{"compound": "monoclinic ZrSnGeSiO8", "space_group": "Pm, No. 6", "method": "rigid-ion Morse (force field)", "remark": "doubtful: the cell and its end members may not have kept one structure", "excess enthalpy over a mechanical mixture of P2/m Sn2GeSiO8 and P2/m Zr2GeSiO8 [meV atom⁻¹]": 1.556}